DFT results

monoclinic Bi$_{4}$Se$_{4}$I$_{3}$Br in Cm by HSE06+D3(BJ) => Hill shear modulus 10.88 GPa, Young's modulus (Voigt–Reuss–Hill average) 28.25 GPa, frequency of the highest optical mode at Γ in the computed cell 185.4 1/cm, mixing energy relative to BiSeI and BiSeBr in the P21/m structure 1.975 meV atom⁻¹, ν$_{H}$ 0.299